transition-state theory on ωB97M(2)//PBE0-D3(BJ) run on gas-phase reaction Al(OEt)3 + NH3 → Al(NH2)(OEt)2 + EtOH (remark: not checked against measurements; the saddle lies below the separated products; the reactants first form a complex; the barrier from the reactants' complex may be much higher) finished: log10 of the pseudo-first-order rate constant in s⁻¹ at 100 Pa of co-reactant and 200 °C = 3.9, log10 of the pseudo-first-order rate constant in s⁻¹ at 100 Pa of co-reactant and 300 °C = 4.6, log10 of the pseudo-first-order rate constant in s⁻¹ at 100 Pa of co-reactant and 400 °C = 4.2
r²SCAN run on c-In2O3, point defect Fe_In, on the In site with 6 O neighbours at a mean 2.18 Å, net spin 3 μB at charge +2 and 4 μB at charge +1, in a metastable form at charge +1 (remark: a lower electronic state was found; the host also self-traps holes; such energies were too low in their lab check) finished: Franck-Condon photoionization energy for hole release from charge +2 = 1.37 eV
r2SCAN+rVV10 run on polar o-phase (Pca21) Hf0.5Zr0.5O2 containing uncompensated O vacancies at a site concentration of 3.12%, (001) film at +2% biaxial strain, one quasi-random Hf16Zr16O62 cell finished: density ρ = 8.036 g/cc, ω_eff of the polar phonons = 293 1/cm
LAK on r2SCAN geometries run on amorphous indium gallium zinc oxide with an atomic ratio of In:Ga:Zn = 2:2:1, H atom (of a hydroxyl; nearest O at 0.987 and 1.94 Å; its O has Ga at 1.97 Å (which has 5 O), Zn at 2.08 Å (4 O), In at 2.32 Å (3 O)) at interstitial H (charge -1; as a hydroxyl; nearest metals Ga at 2.4 Å, Zn at 2.4 Å, Ga at 2.6 Å, In at 2.8 Å and Zn at 2.9 Å) (remark: such values missed their lab check, which had only other elements; a learned potential made the glass; it may ionize in a larger cell; metals trap two of the electrons, and in HSE06 such forms are almost never as stable as charge +1) finished: ²H QCC (C_Q) = 0.230 MHz, asymmetry ηQ of the quadrupole coupling tensor = 0.08
HSE06 (relaxed in HSE06) run on O_i in low-density a-InGaZnO4 (ρ = 5.53 g/cm³), at a site where it rests at charge 0 as a peroxide ion, with O bonded to Zn at 1.96 Å, In at 2.13 Å, and O bonded to In at 2.18 Å, In at 2.24 Å, In at 2.33 Å (remark: a learned potential made the glass; not checked against measurements, and a related check on crystals missed; the RPA puts such levels lower in energy; one site in one model; includes a lasting rearrangement of the glass) finished: E_CBM - E(-2/0) = 0.74 eV
rev-vdW-DF2 run on layer of adsorbed NH on Si/Ti-terminated C54-phase TiSi2(131) (lattice parameters a < b < c), 1.11 nm² cell finished: work function Φ at 0.9 nm⁻² = 4.13 eV, average Bader charge per adsorbate at a coverage of 0.9 nm⁻² = -1.34 e, work function Φ at 3.6 nm⁻² = 3.41 eV, average Bader charge per adsorbate at a coverage of 3.6 nm⁻² = -1.39 e, work function Φ at 5.4 nm⁻² = 2.95 eV, average Bader charge per adsorbate at a coverage of 5.4 nm⁻² = -1.43 e
r2SCAN with semicore states run on Ga2O3 in the amorphous state, O atom (bonded to 3 Ga at 1.84 to 1.90 Å) (the lower in coupling of 2 such), defect-free, quenched sample 1 (remark: such values missed their lab check; a learned potential made the glass) finished: ¹⁷O quadrupole coupling constant (C_Q) = 3.69 MHz
ωB97M-V with measured sublimation enthalpies run on reaction IrH(PF3)4(g) + 23/2 H2(g) → Ir(s) + 4 PH3(g) + 12 HF(g) (remark: this method missed its lab check) finished: change in enthalpy on reaction, ΔH, at 298 K = 8.37 eV
PBE0-D3(BJ)/SMD//B3LYP-D4 with no outer waters run on aqueous conversion of [InF5(H2O)]²⁻ (octahedral, singlet) to [InF5]²⁻ (trigonal bipyramidal, singlet), balanced by liquid water (remark: not checked against measurements) finished: standard free energy change ΔG° at 25 °C = -1.3 kJ mol⁻¹
r2SCAN+rVV10 run on Cl-adsorbed Cu(110) (θ = 1.4 Cl/nm², initially adsorbate-free surface), 0.72 nm² cell finished: pre-modification mean Bader charge of surface Cu that becomes bonded to 1 added Cl = 0.00 e, average Bader charge on surface Cu atoms with 1 added Cl, after surface modification = 0.21 e, avg. Cu-Cu back bond length, surface before modification, intact bonds, surface Cu with 1 added Cl = 2.474 Å, mean bond distance from surface Cu carrying 1 added Cl to its back-bonded Cu neighbours, intact bonds, after modification = 2.517 Å
B2GP-PLYP-D3(BJ)//ωB97X-D3(BJ) run on F atom loss from gaseous SnFI3 to form SnI3 (remark: not checked against measurements) finished: bond dissociation energy at 0 K = 4.38 eV
CCSD(T)//ωB97X-D3(BJ) run on oxidative addition Ru(CO)3(g) + NH3(g) → RuH(NH2)(CO)3(g) (remark: the same calculation in ωB97M-V missed its lab check on activation energies; its basis overbinds saddles with such heavy atoms, so the barrier is probably too low) finished: enthalpy of activation at 298 K (singlet pathway, from separated reactants) = -39.6 kJ mol⁻¹
a collision-limit estimate on ωB97M-V//PBE0-D3(BJ) run on the gas-phase reaction SiH2F2 → SiH2F + F (remark: not checked against measurements) finished: log10 of an upper bound on the high-pressure rate constant in s⁻¹ at 200 °C = -55.5, log10 of an upper bound on the high-pressure rate constant in s⁻¹ at 300 °C = -42.7, log10 of an upper bound on the high-pressure rate constant in s⁻¹ at 400 °C = -33.8
transition-state theory on optB88-vdW//r2SCAN+rVV10 (no better than guessing on published processes) run on clean Co(0001) vs. SiOCH modelled as methylated a-SiO2 with 2.8 Si-CH3/nm² and 1.4 OH/nm², initial uptake of bis(ethylcyclopentadienyl)ruthenium after the inhibitor ethanol (100 Pa; a full layer wherever it stays), precursor at 10 Pa (remark: r2SCAN+rVV10 missed its lab check on sticking probabilities; first steps on ideal surfaces, not a film's selectivity; one patch of a glass that a learned potential made; the slab may have a lower form; this approach missed its lab check on selectivity; uptake on Co(0001) is rough; uptake on SiOCH is rough) finished: decadic logarithm of the uptake rate ratio r(Co(0001))/r(SiOCH) at 250 °C = -8.9, decadic logarithm of the uptake rate ratio r(Co(0001))/r(SiOCH) at 350 °C = -8.3
HSE06//r2SCAN+rVV10 run on Si(111), with one Cl on each top Si atom, after replacing 7.8 Cl per nm² by F, reaction Cl(surface) + 1/2 F2(g) → F(surface) + 1/2 Cl2(g), 1.15 nm² cell (remark: r2SCAN+rVV10 missed its lab check on metals) finished: integral reaction energy at this coverage, averaged from zero coverage = -2.13 eV
binary-encounter-Bethe (BEB) theory on Hartree-Fock orbitals with an ωB97M-V threshold run on gaseous NbO2Cl, name: chlorodioxoniobium (remark: not checked against measurements; Hartree-Fock's electronic state may differ from DFT's) finished: electron-impact total ionization cross section (TICS) at 12 eV = 0.148 Å², electron-impact total ionization cross section (TICS) at 15 eV = 0.965 Å², electron-impact total ionization cross section (TICS) at 20 eV = 3.16 Å², electron-impact total ionization cross section (TICS) at 30 eV = 6.16 Å², electron-impact total ionization cross section (TICS) at 50 eV = 8.80 Å², electron-impact total ionization cross section (TICS) at 70 eV = 9.61 Å²